Relaxed structures from a DFT study of the aqueous cleavage of the Si-As bond of SiF3-AsH2 (a cluster model of arsenic-doped silicon) by water; 3 further explicit waters

They can include metastable forms and fragments. Learned potentials proposed many of the starting structures.

The reactants' complex (1 As, 3 F, 10 H, 4 O and 1 Si atoms, singlet), relaxed in B3LYP-D4 in a continuum of water:
19
pbc="F F F"
F -2.397 -2.66 -0.553
Si -1.011 -1.809 -0.458
F -1.514 -0.6 0.478
F -0.135 -2.812 0.446
As -0.47 -1.293 -2.681
O 1.056 -0.425 -0.119
O 0.25 2.046 -1.046
O 1.079 0.459 2.425
O -0.484 2.541 1.568
H 0.933 -1.863 -2.539
H -1.059 -2.609 -3.176
H 1.14 -0.184 0.845
H 1.891 -0.848 -0.37
H -0.482 1.889 -1.661
H 0.596 1.147 -0.836
H 0.561 -0.104 3.02
H 0.497 1.237 2.229
H -0.271 2.463 0.605
H -0.18 3.425 1.825

The products' complex (1 As, 3 F, 10 H, 4 O and 1 Si atoms, singlet), relaxed in B3LYP-D4 in a continuum of water:
19
pbc="F F F"
F -0.464 1.218 0.671
Si 1.094 1.291 1.309
F 2.678 1.401 1.929
F 0.881 2.884 1.634
As -2.197 0.13 -2.503
O -0.173 -2.158 1.113
O 1.691 0.806 -0.198
O 0.67 0.124 2.437
O 0.5 -1.26 -1.153
H -3.414 0.301 -1.608
H -3.002 -0.228 -3.742
H 0.046 -1.386 1.693
H -2.089 1.607 -2.845
H 1.008 -0.416 -0.856
H 2.657 0.732 -0.243
H -0.309 -0.94 -1.638
H 1.38 -0.11 3.053
H 0.171 -1.702 -0.261
H -1.13 -2.292 1.207

An intermediate (1 As, 3 F, 10 H, 4 O and 1 Si atoms, singlet), relaxed in B3LYP-D4 in a continuum of water:
19
pbc="F F F"
F -0.85 3.343 -0.118
Si -0.766 1.74 0.241
F -1.895 1.96 1.509
F 0.403 1.549 -1.025
As -2.095 0.023 -0.732
O 1.66 -0.944 0.927
O 2.264 -0.364 -1.493
O -0.347 -2.549 0.817
O 0.441 1.307 1.352
H -3.455 0.662 -0.51
H -1.97 0.474 -2.177
H 0.894 -1.629 0.895
H 1.979 -1.02 -2.15
H 1.589 0.35 -1.526
H 1.975 -0.819 -0.044
H -0.186 -3.348 0.288
H -1.01 -2.034 0.31
H 0.146 1.351 2.275
H 1.223 -0.053 1.161

The products' complex (1 As, 3 F, 10 H, 4 O and 1 Si atoms, singlet), relaxed in B3LYP-D4 in a continuum of water:
19
pbc="F F F"
F 2.394 3.182 0.512
Si 1.156 2.306 0.032
F 0.897 2.705 -1.483
F -0.07 2.836 0.891
As -2.016 0.461 -1.003
O -0.894 -2.73 0.864
O 1.433 0.762 0.258
O 0.248 -0.688 2.385
O 1.304 -1.071 -1.51
H -1.902 -0.928 -1.626
H -3.464 0.631 -1.45
H -2.41 -0.091 0.361
H -1.452 -2.243 0.238
H 1.384 0.046 -0.475
H 0.73 -0.161 1.716
H -0.488 -2.024 1.418
H 0.932 -1.002 2.996
H 1.83 -0.861 -2.299
H 0.387 -1.129 -1.826

An intermediate (1 As, 3 F, 10 H, 4 O and 1 Si atoms, singlet), relaxed in B3LYP-D4 in a continuum of water:
19
pbc="F F F"
F 0.268 1.558 -1.081
Si -1.142 0.582 -1.003
F -2.53 -0.362 -0.781
F -2.063 1.935 -1.12
As -0.527 -0.57 -2.984
O 2.895 0.878 -0.61
O -2.038 -1.38 2.139
O -0.691 0.19 0.625
O 1.54 0.531 1.709
H -0.895 -1.95 -2.46
H 0.942 -0.705 -2.611
H 3.155 0.044 -1.03
H 2.028 1.099 -1.005
H -1.583 -1.503 2.989
H 0.244 0.384 1.072
H -1.243 -0.454 1.2
H -2.127 -2.275 1.772
H 1.594 1.351 2.227
H 2.173 0.648 0.952

An intermediate (1 As, 3 F, 10 H, 4 O and 1 Si atoms, singlet), relaxed in B3LYP-D4 in a continuum of water:
19
pbc="F F F"
F 0.884 0.72 -0.68
Si 1.829 0.645 0.734
F 2.778 1.847 0.167
F 2.933 0.297 1.951
As 2.272 -1.686 0.096
O -1.022 -0.953 -1.856
O -1.784 1.837 0.94
O -3.171 -0.111 -0.383
O 0.627 1.006 1.773
H 3.719 -1.949 -0.181
H 1.952 -2.643 1.201
H -1.054 -0.76 -2.806
H -0.312 -0.38 -1.506
H -2.335 1.149 0.485
H -2.304 2.114 1.709
H -3.851 0.256 -0.969
H 1.556 -2.232 -1.097
H -0.26 1.279 1.409
H -2.457 -0.436 -0.987
